First-principles data

Compound & Space group & System & experimental value & Functional & Remark & Result \\
\hline
cubic Ag3Sb & #221 & - & Ag3Sb (dyscrasite, Pmm2): density 9.74 g/cm³ & DFT-PBEsol & - & cell parameter a 4.204 Å; D_calc 9.950 g/cm3; mean nearest-neighbour (NN) spacing 2.973 Å; min. Sb–1NN distance 2.973 Å; longest Sb–X distance (X = first-shell neighbor) 2.973 Å \\
Cd4Zn3SeTe6 & R3m & - & - & DFT-PBE & - & formation energy per atom -0.5 eV atom⁻¹ \\
orthorhombic tridymite (O2Si) & #20 & +1% uniaxial strain along [100], other dimensions held & unstrained O2Si (phase not stated): band gap 9.0 eV (300 K) & PBE0@PBE & - & calculated bandgap energy 8.1 eV \\
tetragonal CuO6Pb2Te & #87 & - & - & r2SCAN+rVV10 & - & volume per atom 13 A^3/atom \\
tetragonal C7GeSi6 & #119 & -3% biaxial strain in the (100) plane & - & MACE-MPA-0+D3(BJ) (machine-learned potential) & - & volume per atom 10 A^3/atom \\
Ba3SrTe4 & Pm-3m & +2% uniaxial strain along [110] & - & DFT-PBEsol & - & calculated direct band gap 1.447 eV \\
NbPtS4 & - & 2D sheet, +2.4% biaxial strain in its plane & - & PET-OMat-S (machine-learned potential) & - & strain energy E_s 7.841 meV atom⁻¹; average in-plane stress (tensile positive) 1.460 N/m \\
monoclinic AlGa4InSb6 & #8 & +3% biaxial strain in the (001) plane & - & DFT (LDA) & - & volume per atom 30 A^3/atom \\
SnSSe & - & sheet & - & RPBE & doubtful & VBM depth below vacuum 6.4 eV \\
PdNi2 & P63/mmc & at 5 GPa & - & DFT-PBEsol & - & net spin moment 0.5 Bohr magnetons per atom \\
rhombohedral CGe & #166 & at 4.5 GPa & - & PBE+D3(BJ) & doubtful & cell parameter a 3.212 Å; c-axis length 18.55 Å; mean nearest-neighbour (NN) spacing 1.855 Å; min. Ge–1NN distance 1.855 Å; longest Ge–X distance (X = first-shell neighbor) 1.855 Å \\
α-H2LiN & #82 & at 4 GPa & - & DFT-PBEsol & - & effective mass of electrons 0.56 m_0 \\
orthorhombic MoS9W2 & #65 & at 1 GPa & - & DFT-PBEsol & - & volume per atom 27 A^3/atom \\
rhombohedral BaHfO6SnZr & #160 & - & - & DFT-PBEsol & doubtful: it includes the strain energy of another functional's geometry & formation energy per atom -3.0 eV atom⁻¹ \\
trigonal Nb3Se7TeW & #156 & +0.75% biaxial strain in the (0001) plane & - & GFN1-xTB (tight binding) & - & density of states within about 0.4 eV of the Fermi energy 0.841 states/eV per atom; strain energy E_s 0.770 meV atom⁻¹; mean in-plane stress σ_∥ (positive = tensile) 0.746 GPa \\
monoclinic GeSi11 & #8 & on the lattice of SnSi11 & - & DFT-PBEsol & - & calculated bandgap energy 0.5 eV \\